Computed values

| Formula | Case | Method | Remark | Result |
|---|---|---|---|---|
| Br/Si(100)-(2×1) (two Br per dimer, one on each atom) | one impact of a neutral 50 eV Ar atom, impinging normally, impact parameters 0.93 Å (Br, 2.1 Å above the top) and 0.70 Å (Si, at the top), slab 0 K, depth below the host's uppermost atom, negative if above | r2SCAN molecular dynamics | one trajectory, not a mean | kinetic energy carried by the projectile 24.2 fs into the trajectory 22.65 eV; kinetic energy carried by the projectile 30.1 fs into the trajectory 27.79 eV; kinetic energy carried by the projectile 47.4 fs into the trajectory 20.27 eV; kinetic energy carried by the projectile 105.5 fs into the trajectory 0.54 eV; kinetic energy carried by the projectile 183.4 fs into the trajectory 1.45 eV; kinetic energy carried by the projectile 255.1 fs into the trajectory 1.63 eV |
| rearranged form of bare monoclinic HfO2(001), then modified (added HCl: 0.9 per nm²) | recoil ejection of Cl from the surface, kick along the outward normal to the Cl atom, which has 2 Cl-Hf bonds to the surface and lies 0.86 Å below the highest atom, 1.06 nm² cell at 0 K, one trajectory after a recoil of 6.909 eV | r2SCAN molecular dynamics | the fragment may still share charge with the slab where its flight was stopped | vertical rise Δz of Cl at 8.71 fs 0.53 Å; vertical rise Δz of Cl at 17.71 fs 1.04 Å; vertical rise Δz of Cl at 26.71 fs 1.52 Å; vertical rise Δz of Cl at 37.21 fs 2.02 Å; vertical rise Δz of Cl at 49.21 fs 2.53 Å; vertical rise Δz of Cl at 62.71 fs 3.04 Å |
| single S adatom on 1L h-BN | - | r2SCAN+rVV10 | - | nearest-neighbour distance to N at the preferred adsorption site 1.89 Å; height above the topmost atom of the clean surface at the most stable adsorption site 2.13 Å; Bader charge at the preferred adsorption site -0.24 e; absolute Hirshfeld spin moment of the adatom at its most stable site 0.00 Bohr magnetons |
| amorphous In-Ga-Zn oxide (In:Ga:Zn = 5:1:3) | In atom (neighbours O at 2.18, 2.19, 2.19, 2.21 and 2.23 Å; H at 1.96 Å; nearest metal In at 3.05 Å; 1.96 Å from the defect) at interstitial H (charge -1; as H on metal; nearest metals In at 2.0 Å, In at 2.0 Å, Zn at 2.6 Å, Zn at 3.0 Å and Ga at 3.2 Å) | HSE06 on r2SCAN geometries | such values missed their lab check, which had only other elements; a learned potential made the glass; usually not the lowest form at this charge | ¹¹⁵In NQCC (C_Q) 121 MHz; electric field gradient asymmetry parameter 0.76 |